DFT results

Within r2SCAN+SOC, L12 TiAl3 (space group Pm-3m) is found to have a density of states N(E) averaged over approximately E_F ± 0.4 eV of 0.525 states/eV per atom.